Computed values

- ZrNH in P-62m: r²SCAN relative energy of the ZrBeSi-type structure 127 meV atom⁻¹